- Ba2ZrSnO6 (P4/mmm), uniaxially strained by +0.5% along [100]: r²SCAN electron band mass 0.33 mₑ
- K2Na3Ag3Se4 (Cm), under biaxial strain of +1% in the (001) plane: GGA-PBE electron band mass 0.25 mₑ
- ordered Ga0.5Al1.5O3 (R3), +2.4% equibiaxial strain in (0001), other strain components zero: r²SCAN electron band mass 0.36 mₑ
- Ti3SnO8 (C2/m), under biaxial strain of -1.2% in the (001) plane: DFT-LDA electron band mass 0.73 mₑ
- In2GaAlO6 (P-6m2): PBE+D4 electron band mass 0.23 mₑ
- Li7TaO6 (R3), under biaxial strain of +1% in the (0001) plane: r²SCAN (remark: doubtful) electron band mass 2.73 mₑ
- GaB7N8 (Imm2), at 0.5 GPa: GFN1-xTB (tight binding) electron band mass 0.88 mₑ
- ZrSi2O6 (C222): PW91 electron band mass 0.68 mₑ
- ordered Sn0.25Ge0.75Te (Cm), under biaxial strain of -1% in the (001) plane: MS2 electron band mass 0.27 mₑ
- Ga3AlPAs3 (R3m): GGA-PBEsol electron band mass 0.07 mₑ
- HgBe2S2Se (Imm2): PW91 (remark: doubtful) electron band mass 0.48 mₑ
- gallium(II) sulfide (R3m): GGA-PBE electron band mass 0.43 mₑ